DFT results

[rev-vdW-DF2] ZnMe2 adsorbed on bare Ir(111), coverage 0.98 per nm², reacted: split into ZnCH3 (on Ir) and CH3 (on Ir), 1 Zn-C bond opened: shortest bond from adsorbate C to surface Ir = 2.12 angstrom